{"formula": "LaPtCu4", "sg": "F-43m", "xc": "DFT-r2SCAN", "resistivity at 300 K [μΩ cm]": 33.7}
{"formula": "CaPtAl", "sg": "P4/nmm", "xc": "DFT-r2SCAN", "resistivity at 300 K [μΩ cm]": 15.5}